DFT results

| Formula | Space group | System | Theory | Result |
|---|---|---|---|---|
| BaCoBi2 | Cmcm | ferromagnetically ordered | GGA-PBEsol | magnetic moment 0.08 μB/atom |
| Ru2CuAl6 | C2/m | at 10 gigapascals | r²SCAN | volume 13.0 A^3/atom |
| Zn8S5Se2Te | P3m1 | - | GGA-PBEsol | ΔEf -0.69 eV atom⁻¹ |
| Ca7Bi3O2 | I4/mmm | - | DFT-LDA | volume 23.5 A^3/atom |